First-principles data

At the r2SCAN+rVV10 level, the reaction Zr(NMe2)4 → Zr(NMe2)3* + NMe2* (Zr(NMe2)4 = tetrakis(dimethylamido)zirconium) on amorphous Al2O3 with 7.2 OH per nm² (1.11 nm² cell) (remark: not checked against measurements; one patch of a glass that a learned potential made; other bonds change too; the slab has a lower form) shows a reaction energy (from the separated reactants to the adsorbed products, with the surface annealed) of -1.42 eV.

According to PBEsol on r2SCAN geometries, Te on W's site at the coherent twin boundary on (112) in W (space group Im-3m) (remark: not checked against measurements) has a segregation energy (on the site nearest the fault plane, negative if bound) of -0.387 eV and a segregation energy (on the lowest site near the fault, negative if bound) of -0.560 eV.

At the HSE06 level, N on Ga's site in wurtzite GaN (space group P63mc) (net spin 0 μB at charge 0 and 1 μB at charge -1, in a metastable form at charge 0) shows a transition level above valence band (0/-1) of 2.15 eV and a transition level below conduction band (0/-1) of 1.06 eV.

At the transition-state theory on r2SCAN+rVV10 level, triethylaluminium adsorbed on methylated amorphous SiO2 with 2.8 × 10¹⁴ Si-CH3/cm² and 1.4 × 10¹⁴ OH/cm² (SiOCH model) (cell footprint 1.45 nm²) (remark: not checked against measurements; one patch of a glass that a learned potential made; the slab may have a lower form) shows a Arrhenius activation energy of molecular desorption (250 °C) of 1.00 eV, a log10 of the prefactor of molecular desorption in s⁻¹ (250 °C) of 19.2, a log10 of the rate constant of molecular desorption in s⁻¹ (150 °C) of 7.3, a log10 of the rate constant of molecular desorption in s⁻¹ (250 °C) of 9.6, a log10 of the rate constant of molecular desorption in s⁻¹ (350 °C) of 11.1 and a log10 of the rate constant of molecular desorption in s⁻¹ (450 °C) of 12.2.

At the LC-ωPBE-D3(BJ)/SMD//B3LYP-D4 level, the aqueous silicon nitride etch step in which water breaks the Si-N bond of the model cluster SiF3-N(SiH3)2 with the help of ethylene diamine (3 additional explicit water molecules, 1 M etchant, associative mechanism) (remark: this method missed its lab check; no saddle was found, so a constrained structure stands in for it) shows a Gibbs energy of the first transition state relative to the separated reactants (Si-O forms, 25 °C) of 30.4 kJ/mol.

According to PBE0-D3(BJ)//ωB97X-D3(BJ), gaseous Ti(OH) (name: hydroxotitanium) (remark: not checked against measurements) has an anion vertical detachment energy of 0.68 eV.

According to r2SCAN+rVV10//rev-vdW-DF2, the step H2* + O* → OH* + H* on the (111) facet of Mo (remark: the same calculation in rev-vdW-DF2 missed its lab check) has an activation barrier from the separately adsorbed reactants of 0.49 eV.

At the DD-r2SCAN level, substitutional antimony on the silicon site in β-Si3N4 (space group P63/m) (spin-polarized, total moment 1 μB at charge state 0 and 0 μB at charge state -1, not the lowest-energy structure but a metastable one at charge state -1) (remark: one charge is never the lowest (negative U); such values missed their lab check) shows an emission width at 0 K (electron capture at charge 0) of 0.55 eV and an emission width at 0 K (hole capture at charge -1) of 0.57 eV.

According to transition-state theory on ωB97M(2)//PBE0-D3(BJ), the gas-phase reaction Zr(OMe)4 + H2O → Zr(OH)(OMe)3 + MeOH (remark: not checked against measurements; the saddle lies below the separated products; the reactants first form a complex; the barrier from the reactants' complex may be much higher) has a log10 of the rate per molecule in s⁻¹ under 100 Pa of the co-reactant (200 °C) of 3.3, a log10 of the rate per molecule in s⁻¹ under 100 Pa of the co-reactant (300 °C) of 3.3 and a log10 of the rate per molecule in s⁻¹ under 100 Pa of the co-reactant (400 °C) of 3.4.

At the HSE06 level, a Si atom (bonded to 3 Si at 2.34 to 2.37 Å; 0.0 Å from the defect's centre; 1.5 Å into the Si from the interface) at a Si dangling bond (backed by three Si, a centre of the Pb family) (charge +1; 1.5 Å into the Si from the interface) in a stack of structural model 2 of SiO2 on (110)-oriented Si (remark: one small model of the interface) shows an intrinsic-atomic-orbital (IAO) charge of Si (ground state) of 0.13 e.

At the transition-state theory on optB88-vdW//r2SCAN+rVV10 level, the reaction RuO4 → RuO3* + O* at a full inhibitor layer of acetylacetone (enol) (bound by Hacac → C5H7O2* + ½ H2; 2.7 per nm²), less one molecule per cell, on clean (111) facet of Cu (supercell area 1.48 nm², p_gas = 10 Pa) (remark: not checked against measurements; the product can fall back, so it assumes a further step that takes 1 s; with estimated vibrations) shows a log10 of the net rate per site in s⁻¹, ignoring competing reactions (150 °C) of -7.2, a log10 of the net rate per site in s⁻¹, ignoring competing reactions (250 °C) of -5.7 and a log10 of the net rate per site in s⁻¹, ignoring competing reactions (350 °C) of -4.7.

According to RPBE//rev-vdW-DF2, the surface reaction CH3C(C)CH(a) → CH3CC(a) + CH(a) over Al-terminated TiAl(110) (γ phase) (remark: not checked against measurements) has a reaction energy (each species adsorbed separately) of -0.18 eV.

According to rev-vdW-DF2, CH4 adsorbed on Pt(111) (remark: this method missed its lab check) has an adsorption energy (negative if bound) of -0.15 eV.

At the PBEsol ΔSCF on r2SCAN+rVV10 geometries level, an O atom (bonded to H and C, and to Mg of the surface; donating an H bond to O) of intact adsorbed acetylacetone (enol) on clean (100)-oriented MgO surface (surface coverage 0.71 nm⁻²) (remark: not checked against measurements; at best metastable, as a reacted form is lower; less sure, as electrons probably drifted into a level that the hole pulls down) shows a core-level O 1s binding-energy shift (relative to O bonded to H and C in gaseous Hacac) of -0.16 eV.

According to RPBE//rev-vdW-DF2, the reaction Ta((CH3)3CN)(N(CH3)2)3(g) + 3 SiH2Cl2(g) → TaSi2(s) + CH3C(CH2)CH3(g) + 2 CH3NCH2(g) + SiCl2(g) + 2 HCN(g) + 9/2 H2(g) + 4 HCl(g) (remark: this method missed its lab check, putting depositions too far uphill) has an electronic reaction energy of 9.63 eV, a reaction free energy with each gas at 1 bar (200 °C) of 1.47 eV, a reaction free energy with each gas at 1 bar (300 °C) of 0.02 eV and a reaction free energy with each gas at 1 bar (400 °C) of -1.43 eV.

According to r2SCAN with HSE06 band edges, a copper interstitial defect in tetragonal rutile SnO2 (remark: a lower state may be missing; less sure for a partly filled d or f shell; an unsure finite-size correction; the carriers may be the host's own; a charge may not be stable; the host's gap may be too narrow) has a transition level above valence band (+3/+2) of 0.32 eV and a transition level below conduction band (+3/+2) of 2.53 eV.

According to r2SCAN, zb-AlN:Sc with Sc on 41.7% of cation sites (fully relaxed, single Al28Sc20N48 SQS) (remark: not checked against measurements) has an energy relative to the wurtzite phase of 51.6 meV per formula unit.

According to PBEsol ΔSCF on r2SCAN+rVV10 geometries, a C atom (in C3H9Si; bonded to 3 H and Si; C-Si 1.92 Å) of reacted SiMe3(NHSiMe3) (split into C3H10NSi (on Ta) and C3H9Si (on Ta)) on bare cubic TaN(100), distorted (coverage 0.65 per nm²) (remark: not checked against measurements; the thin slab distorts; the surface is metastable, as it has a lower form; the slab is probably too thin, so it may be 0.4 eV off; other products may be lower) has a core-level C 1s binding-energy shift (relative to C bonded to 3 H and Si in gaseous SiMe3(NHSiMe3), after adding the adsorbate-free surface's work function) of -1.81 eV.

According to DD-PBE0 on HSE06 geometries, the lanthanum–vacancy complex (La_Hf–V_O) in monoclinic HfO2 (charge -2, spin 1/2, on the O site with 3 Hf at a mean 2.08 Å, about C1 symmetry, nucleus: Hf with 6 O at 2.13 to 2.44 Å, with the most spin) (remark: hardly checked against measurements for such a metal; the orbital term is left out, and may be large; the isotropic part lacks core polarization) has an isotropic ¹⁷⁷Hf hyperfine coupling a of 85.0 MHz and an axial ¹⁷⁷Hf hyperfine coupling b (A∥ = a + 2b) of -9.16 MHz.

At the r2SCAN+rVV10 with HSE06 band edges level, Ir on B's site in h-BN (space group P63/mmc) (remark: spin-orbit coupling matters here, and is left out; a lower state may be missing; less sure for a partly filled d or f shell; the host's gap may be too narrow) shows a transition level above valence band (-1/-2) of 4.49 eV and a transition level below conduction band (-1/-2) of 1.02 eV.

According to r2SCAN ΔSCF on r2SCAN+rVV10 geometries, an F atom (bonded to W, and to In of the surface; one of 2 alike) of intact adsorbed WF6 on amorphous InGaZnO4 surface with OH at an areal density of 6.9 nm⁻² (surface coverage 0.86 nm⁻²) (remark: not checked against measurements; one small patch, and a learned potential made the glass; the surface is metastable, as it has a lower form; a bond of the surface opens) has a core-level F 1s binding-energy shift (relative to F bonded to W in gaseous WF6) of -3.60 eV, an initial-state part of the F 1s shift (relative to F bonded to W in gaseous WF6) of -2.36 eV and a final-state (screening) part of the F 1s shift (relative to F bonded to W in gaseous WF6) of -1.24 eV.

According to LAK on r2SCAN geometries, a Zn atom (bonded to 4 O; 3.74 Å from the defect) at interstitial H (charge -1; as a hydroxyl; nearest metals In at 2.4 Å, In at 2.5 Å, Ga at 2.9 Å, Ga at 2.9 Å and In at 3.1 Å) in amorphous In-Ga-Zn oxide (In:Ga:Zn = 4:2:3) (remark: such values missed their lab check; a learned potential made the glass; it may ionize in a larger cell; metals trap two of the electrons, and in HSE06 such forms are almost never as stable as charge +1; includes a lasting rearrangement of the glass) has a quadrupole coupling C_Q of ⁶⁷Zn of -23.9 MHz.

At the ωB97M-V//ωB97X-D3(BJ) level, gaseous Ni(NMe2) (name: (dimethylamido)nickel) (remark: not checked against measurements) shows a vertical electron affinity of 0.65 eV.

According to r2SCAN+rVV10, a free-standing (001) film of 6 cation layers cut from monoclinic (P21/c) HfO2 (2×1 cell, bare, doped with 2 La for Hf and 1 O vacancy per 53 Å² cell, dopants in the outermost cation layer) (remark: not checked against measurements; includes a lasting rearrangement of the host) has a mean effective coordination number of La of 4.55, a mean bond length of La of 2.355 Å, a mean Bader charge of La of 2.15 e, a shortest distance from La to La of 4.61 Å, a shortest distance from La to O vacancy of 2.26 Å and a mean change in the bond vectors far from the dopants of 0.02 Å.